Pt3 W1(100) surface (I4/mmm, no. 139), 3.9 Å film | PBE | DOS within ~0.2 eV of EF: 0.901 states/eV per atom
Li1 O2 Ti1(110) surface (P4/mmm, no. 123), 6.3 Å film | PBEsol | DOS within ~0.2 eV of EF: 0.238 states/eV per atom
tetragonal SnP(110) surface, 8.1 Å film | WC (remark: doubtful) | DOS within ~0.2 eV of EF: 0.567 states/eV per atom
β-ZrSi(110) surface (Cmcm, no. 63), 13.9 Å film | LDA | DOS within ~0.2 eV of EF: 0.616 states/eV per atom